Calculated properties

hexagonal BaCaSi (P-62m)
functional: SCAN
cell volume per atom: 32.9 Å^3/atom

trigonal LiV2F6 (P321)
functional: r²SCAN+U
density: 3.68 g/cm^3
energy relative to competing phases: 17 meV/atom

trigonal Na3Y2TiSe6 (P-3m1), double counting: fixed, bands: pbesol, kelvin: 600
functional: PBEsol+DMFT at 600 K with a fixed double counting
magnetic-ion contribution to the states at the poorer edge of the DMFT gap (0 if there is no gap or a wide band sets it): 0.00 %

monoclinic Mn3Ni3N2 (C2)
functional: r²SCAN
cell volume per atom: 10.8 Å^3/atom

trigonal ZnAl2SiO6 (P-31m)
functional: r²SCAN
density: 4.05 g/cm^3
energy relative to competing phases: 206 meV/atom
cohesive energy: 5.77 eV/atom

orthorhombic Mo3GaC2 (Pmm2)
functional: r²SCAN
formation energy from the elements: 0.00 eV/atom

orthorhombic K4BN2Cl (Pmm2)
functional: r²SCAN
density: 1.99 g/cm^3
energy relative to competing phases: 26 meV/atom
cohesive energy: 3.52 eV/atom

orthorhombic CaPbSnGeTe4 (Pmmm)
functional: r²SCAN+rVV10
shear modulus: 29 GPa
Young's modulus: 72 GPa

tetragonal La2ZnNiS5 (I4/mmm)
functional: r²SCAN+rVV10
density: 5.26 g/cm^3
energy relative to competing phases: 239 meV/atom
cohesive energy: 4.88 eV/atom
DOS at the Fermi level: 0.21 per eV per atom

orthorhombic FeO(O2) (Imma), (100) slab
functional: r²SCAN
γ_surf: 0.24 J m⁻²

LaBi2ScO6 (Pc)
functional: r²SCAN+rVV10
total magnetic moment per atom: 0.00 μB per atom

orthorhombic LiCa2Mn2P3 (Cmcm)
functional: HSE
total magnetic moment per atom: 0.00 μB per atom

hexagonal Hf2ZrNi9 (P63/mmc)
functional: r²SCAN
cell volume per atom: 12.7 Å^3/atom

monoclinic YMnFeO4 (P2/m)
functional: HSE
calculated E_gap: 1.40 eV

Er2Mn2Fe15 (R-3m)
functional: r²SCAN
remark: 4f moments left out
total magnetic moment per atom: 2.34 μB per atom

monoclinic FeSi3 (C2/c)
functional: r²SCAN
cell volume per atom: 14.2 Å^3/atom